Simulation summary

According to DFT (r2SCAN), LaCuAuGaGe (Imm2, #44) (3:3 superlattice) has a mean Ga–neighbor distance (5 nearest neighbors) of 2.538 Å.